Simulation summary

| compound | space group | case | functional | remark | result |
|---|---|---|---|---|---|
| IGZO | R3m | tin dopant on a gallium site (Sn_Ga), ordered structure, charge state +1, phonon-carrier scattering neglected, directionally averaged | HSE06 (partly with r²SCAN force constants) + T-matrix and Boltzmann transport | the same calculation in r2SCAN missed its lab check on dopants that give free carriers; the defect's scattering is probably a little low; the real, disordered material conducts heat much less well | threshold defect concentration (10% decrease in lattice thermal conductivity κ_lat, 300 K) 1.8e+20 cm⁻³ |
| germanium-I | - | substitutional zinc (Zn_Ge), charge state -2, free-carrier scattering neglected | PBEsol (partly with r²SCAN force constants) + T-matrix and Boltzmann transport | the same calculation in r2SCAN missed its lab check on dopants that give free carriers; the host's gap nearly or wholly closes in this functional; sensitive to a small gap between the defect's levels | threshold defect concentration (10% decrease in lattice thermal conductivity κ_lat, 300 K) 2.6e+19 cm⁻³; threshold defect concentration (50% decrease in lattice thermal conductivity κ_lat, 300 K) 5.7e+20 cm⁻³ |
| β-trisilicon tetranitride | P6₃/m | arsenic dopant on a silicon site (As_Si), q = +1, without phonon-carrier scattering, orientational average | PBEsol (partly with r²SCAN force constants) + T-matrix and Boltzmann transport | the same calculation in r2SCAN missed its lab check on dopants that give free carriers; the defect's scattering is probably a little low; this method makes the pure crystal's conductivity far too high; a defect's relative effect may be much too large | threshold defect concentration (10% decrease in lattice thermal conductivity κ_lat, 300 K) 1.1e+19 cm⁻³; threshold defect concentration (50% decrease in lattice thermal conductivity κ_lat, 300 K) 1.6e+20 cm⁻³ |
| cubic diamond (carbon) | - | substitutional boron (B_C), uncharged, spin magnetic moment 1 μ_B | r²SCAN + T-matrix and Boltzmann transport | this method missed its lab check; leaves out scattering by the defect's spin or reorientation; the change in the bonds probably reaches beyond the atoms calculated; rough, as its electronic state depends on the k-points; the force constants are rough; sensitive to a small gap between the defect's levels | threshold defect concentration (10% decrease in lattice thermal conductivity κ_lat, 300 K) 8.7e+18 cm⁻³; threshold defect concentration (50% decrease in lattice thermal conductivity κ_lat, 300 K) 1.4e+20 cm⁻³ |
| B3 aluminum monophosphide | - | carbon dopant on a phosphorus site (C_P), charge state -1, free-carrier scattering neglected | r²SCAN + T-matrix and Boltzmann transport | this method missed its lab check on dopants that give free carriers; the defect's scattering is probably a little low | threshold defect concentration (10% decrease in lattice thermal conductivity κ_lat, 300 K) 1.6e+19 cm⁻³; threshold defect concentration (50% decrease in lattice thermal conductivity κ_lat, 300 K) 3e+20 cm⁻³ |
| 3C-carborundum | - | copper dopant on a carbon site (Cu_C), relaxed off-site Cu, interstitial–vacancy-like configuration, defect charge +3, excluding scattering by free electrons and holes | HSE06 (partly with r²SCAN force constants) + T-matrix and Boltzmann transport | the same calculation in r2SCAN missed its lab check on dopants that give free carriers; the defect's scattering is probably a little low; may not be converged in the phonon mesh; from a small supercell, whose images affect the defect strongly | threshold defect concentration (10% decrease in lattice thermal conductivity κ_lat, 300 K) 1.5e+18 cm⁻³; threshold defect concentration (50% decrease in lattice thermal conductivity κ_lat, 300 K) 3.1e+19 cm⁻³ |
| wurtzite AlN | P63mc | Re on Al's site, neutral, averaged over directions | PBEsol (partly with r²SCAN force constants) + T-matrix and Boltzmann transport | the same calculation in r2SCAN missed its lab check | threshold defect concentration (10% decrease in lattice thermal conductivity κ_lat, 300 K) 1.3e+18 cm⁻³; threshold defect concentration (50% decrease in lattice thermal conductivity κ_lat, 300 K) 2.8e+19 cm⁻³ |
| magnesium monoxide | Fm-3m | arsenic dopant on an oxygen site (As_O), charge state -1, free-carrier scattering neglected | PBEsol (partly with r²SCAN force constants) + T-matrix and Boltzmann transport | the same calculation in r2SCAN missed its lab check on dopants that give free carriers; the defect's scattering is probably a little low | threshold defect concentration (10% decrease in lattice thermal conductivity κ_lat, 300 K) 1.4e+19 cm⁻³; threshold defect concentration (50% decrease in lattice thermal conductivity κ_lat, 300 K) 2.3e+20 cm⁻³ |
| wurtzite indium mononitride | - | In vacancy, q = -3, without phonon-carrier scattering, orientational average | r²SCAN + T-matrix and Boltzmann transport | this method missed its lab check on dopants that give free carriers; the defect's scattering is probably a little low; a lower structure may have been missed; this charge state may not be the stable one | threshold defect concentration (10% decrease in lattice thermal conductivity κ_lat, 300 K) 2.1e+18 cm⁻³; threshold defect concentration (50% decrease in lattice thermal conductivity κ_lat, 300 K) 2.7e+19 cm⁻³ |
| cubic indium monophosphide | F-43m | molybdenum dopant on an indium site (Mo_In), q = +1, 2S = 2, no scattering by free electrons or holes | r²SCAN + T-matrix and Boltzmann transport | this method missed its lab check on dopants that give free carriers; the defect's scattering is probably a little low; leaves out scattering by the defect's spin or reorientation | threshold defect concentration (10% decrease in lattice thermal conductivity κ_lat, 300 K) 1e+19 cm⁻³; threshold defect concentration (50% decrease in lattice thermal conductivity κ_lat, 300 K) 1.5e+20 cm⁻³ |
| sapphire (aluminum(III) oxide) | - | manganese dopant on an aluminum site (Mn_Al), q = -1, S = 5/2, without phonon–carrier scattering, orientational average | HSE06 (partly with r²SCAN force constants) + T-matrix and Boltzmann transport | the same calculation in r2SCAN missed its lab check on dopants that give free carriers; the defect's scattering is probably a little low; leaves out scattering by the defect's spin or reorientation | threshold defect concentration (10% decrease in lattice thermal conductivity κ_lat, 300 K) 4.6e+19 cm⁻³; threshold defect concentration (50% decrease in lattice thermal conductivity κ_lat, 300 K) 9.8e+20 cm⁻³ |
| c-elemental silicon | - | substitutional hydrogen (H_Si), relaxed off-site H, interstitial–vacancy-like configuration, defect charge +1, excluding scattering by free electrons and holes | PBEsol (partly with r²SCAN force constants) + T-matrix and Boltzmann transport | the same calculation in r2SCAN missed its lab check on dopants that give free carriers; from a small supercell, whose images affect the defect strongly; rough, as an atom is too loosely held to be harmonic; sensitive to a small gap between the defect's levels | threshold defect concentration (10% decrease in lattice thermal conductivity κ_lat, 300 K) 5.7e+17 cm⁻³; threshold defect concentration (50% decrease in lattice thermal conductivity κ_lat, 300 K) 1.6e+19 cm⁻³ |
| cubic BAs | F-43m | interstitial Al, charge +1, no free-carrier scattering | HSE06 (partly with r²SCAN force constants) + T-matrix and Boltzmann transport | the same calculation in r2SCAN missed its lab check on dopants that give free carriers; rough, as its electronic state depends on the k-points; the force constants are rough | threshold defect concentration (10% decrease in lattice thermal conductivity κ_lat, 300 K) 2.7e+17 cm⁻³; threshold defect concentration (50% decrease in lattice thermal conductivity κ_lat, 300 K) 2.9e+18 cm⁻³ |
| m-zirconium(IV) oxide | - | magnesium dopant on a zirconium site (Mg_Zr), q = -2, without phonon-carrier scattering, orientational average | PBEsol (partly with r²SCAN force constants) + T-matrix and Boltzmann transport | the same calculation in r2SCAN missed its lab check on dopants that give free carriers; the defect's scattering is probably a little low; the host's anharmonic force constants fit less well than usual | threshold defect concentration (10% decrease in lattice thermal conductivity κ_lat, 300 K) 6.6e+19 cm⁻³; threshold defect concentration (50% decrease in lattice thermal conductivity κ_lat, 300 K) 1e+21 cm⁻³ |
| monoclinic gallium sesquioxide | - | fluorine dopant on an oxygen site (F_O), O site (CN = 3, two octahedral Ga neighbors), defect charge +1, carrier scattering of phonons excluded, mean over crystal directions | PBEsol (partly with r²SCAN force constants) + T-matrix and Boltzmann transport | the same calculation in r2SCAN missed its lab check on dopants that give free carriers; the defect's scattering is probably a little low | threshold defect concentration (10% decrease in lattice thermal conductivity κ_lat, 300 K) 2e+20 cm⁻³ |
| aluminium antimonide | F-43m | arsenic dopant on an antimony site (As_Sb), neutral charge state | r²SCAN + T-matrix and Boltzmann transport | this method missed its lab check | threshold defect concentration (10% decrease in lattice thermal conductivity κ_lat, 300 K) 9.8e+18 cm⁻³; threshold defect concentration (50% decrease in lattice thermal conductivity κ_lat, 300 K) 2.1e+20 cm⁻³ |
| wurtzite zinc monoxide | P6₃mc | iron dopant on a zinc site (Fe_Zn), q = +1, S = 5/2, without phonon–carrier scattering, orientational average | r²SCAN + T-matrix and Boltzmann transport | this method missed its lab check on dopants that give free carriers; the defect's scattering is probably a little low; leaves out scattering by the defect's spin or reorientation | threshold defect concentration (10% decrease in lattice thermal conductivity κ_lat, 300 K) 1.4e+20 cm⁻³ |
| zinc-blende indium monoarsenide | F-43m | silicon dopant on an arsenic site (Si_As), charge state -1, free-carrier scattering neglected | HSE06 (partly with r²SCAN force constants) + T-matrix and Boltzmann transport | the same calculation in r2SCAN missed its lab check on dopants that give free carriers; the defect's scattering is probably a little low | threshold defect concentration (10% decrease in lattice thermal conductivity κ_lat, 300 K) 6.7e+19 cm⁻³ |
| zinc-blende boron monophosphide | F-43m | hafnium dopant on a boron site (Hf_B), charge state +1, off-center Hf, free-carrier scattering neglected | HSE06 (partly with r²SCAN force constants) + T-matrix and Boltzmann transport | the same calculation in r2SCAN missed its lab check on dopants that give free carriers; from a small supercell, whose images affect the defect strongly | threshold defect concentration (10% decrease in lattice thermal conductivity κ_lat, 300 K) 7.6e+17 cm⁻³; threshold defect concentration (50% decrease in lattice thermal conductivity κ_lat, 300 K) 1.4e+19 cm⁻³ |
| zinc-blende gallium monoarsenide | - | phosphorus dopant on a gallium site (P_Ga), charge state +1, 1 unpaired electron, free-carrier scattering neglected | HSE06 (partly with r²SCAN force constants) + T-matrix and Boltzmann transport | the same calculation in r2SCAN missed its lab check on dopants that give free carriers; the defect's scattering is probably a little low; leaves out scattering by the defect's spin or reorientation; from a small supercell, whose images affect the defect strongly | threshold defect concentration (10% decrease in lattice thermal conductivity κ_lat, 300 K) 2.1e+18 cm⁻³; threshold defect concentration (50% decrease in lattice thermal conductivity κ_lat, 300 K) 4.7e+19 cm⁻³ |
| zinc-blende gallium monophosphide | F-43m | tin dopant on a phosphorus site (Sn_P), charge state -1, free-carrier scattering neglected | r²SCAN + T-matrix and Boltzmann transport | this method missed its lab check on dopants that give free carriers; the defect's scattering is probably a little low | threshold defect concentration (10% decrease in lattice thermal conductivity κ_lat, 300 K) 1.6e+18 cm⁻³; threshold defect concentration (50% decrease in lattice thermal conductivity κ_lat, 300 K) 3.7e+19 cm⁻³ |
| hexagonal gallium mononitride | - | phosphorus dopant on a gallium site (P_Ga), q = +2, without phonon-carrier scattering, orientational average | PBEsol (partly with r²SCAN force constants) + T-matrix and Boltzmann transport | the same calculation in r2SCAN missed its lab check on dopants that give free carriers; the defect's scattering is probably a little low | threshold defect concentration (10% decrease in lattice thermal conductivity κ_lat, 300 K) 9.6e+18 cm⁻³; threshold defect concentration (50% decrease in lattice thermal conductivity κ_lat, 300 K) 2.4e+20 cm⁻³ |
| bixbyite diindium trioxide | - | tungsten dopant on an indium site (W_In), In site with C2 symmetry, charge state +3, free-carrier scattering neglected | HSE06 (partly with r²SCAN force constants) + T-matrix and Boltzmann transport | the same calculation in r2SCAN missed its lab check on dopants that give free carriers; the defect's scattering is probably a little low | threshold defect concentration (10% decrease in lattice thermal conductivity κ_lat, 300 K) 3.3e+19 cm⁻³; threshold defect concentration (50% decrease in lattice thermal conductivity κ_lat, 300 K) 6.9e+20 cm⁻³ |
| monoclinic hafnium(IV) oxide | - | tin dopant on a hafnium site (Sn_Hf), neutral defect, directionally averaged | PBEsol (partly with r²SCAN force constants) + T-matrix and Boltzmann transport | the same calculation in r2SCAN missed its lab check; the host's anharmonic force constants fit less well than usual | threshold defect concentration (10% decrease in lattice thermal conductivity κ_lat, 300 K) 2.4e+20 cm⁻³ |
| zinc-blende boron nitride | - | interstitial fluorine (Fᵢ), charge state -1, free-carrier scattering neglected | r²SCAN + T-matrix and Boltzmann transport | this method missed its lab check on dopants that give free carriers; the defect's scattering is probably a little low | threshold defect concentration (10% decrease in lattice thermal conductivity κ_lat, 300 K) 4.8e+18 cm⁻³; threshold defect concentration (50% decrease in lattice thermal conductivity κ_lat, 300 K) 6.5e+19 cm⁻³ |
| rutile germanium(IV) oxide | - | Ge vacancy, q = -4, without phonon-carrier scattering, orientational average | r²SCAN + T-matrix and Boltzmann transport | this method missed its lab check on dopants that give free carriers; the defect's scattering is probably a little low; the change in the bonds probably reaches beyond the atoms calculated; a lower structure may have been missed; this charge state may not be the stable one | threshold defect concentration (10% decrease in lattice thermal conductivity κ_lat, 300 K) 1.6e+19 cm⁻³; threshold defect concentration (50% decrease in lattice thermal conductivity κ_lat, 300 K) 2.3e+20 cm⁻³ |
| rutile tin(IV) oxide | P4₂/mnm | germanium dopant on a tin site (Ge_Sn), neutral defect, directionally averaged | r²SCAN + T-matrix and Boltzmann transport | this method missed its lab check | threshold defect concentration (10% decrease in lattice thermal conductivity κ_lat, 300 K) 1.1e+20 cm⁻³ |